With r2SCAN+rVV10, we obtain for SrCuSb (space group P6_3/mmc) (at 600 K) an a-axis phonon thermal conductivity κ_ph of 2.8 W m-1 K-1, a κ_lat (b axis) of 2.8 W m-1 K-1 and a κ_lat (c axis) of 1.6 W m-1 K-1.